PET-OMAD-S (machine-learned potential) run on LaZnGa3 [I4mm] finished: lowest optical phonon frequency at Γ (imaginary shown as negative) = 34.80 cm-1
MACE-MPA-0 (machine-learned potential) run on Lu2AgP2O [C2/m] finished: lowest optical phonon frequency at Γ (imaginary shown as negative) = 72.95 cm-1
SevenNet-0 (machine-learned potential) run on Mg2HgSSe2 [P3m1] finished: lowest optical phonon frequency at Γ (imaginary shown as negative) = 28.53 cm-1
PET-MAD-S 1.6 (machine-learned potential) run on AgCu2PSe4 [I-42m] finished: lowest optical phonon frequency at Γ (imaginary shown as negative) = 27.72 cm-1, isotropic average of the lattice thermal conductivity tensor at room temperature = 0.917 W/m-K, phonon thermal conductivity perpendicular to the c-axis at room temperature = 0.982 W/m-K, phonon thermal conductivity along the c-axis at room temperature = 0.786 W/m-K, isotopically pure lattice thermal conductivity κ_pure at room temperature, averaged over x, y and z = 0.919 W/m-K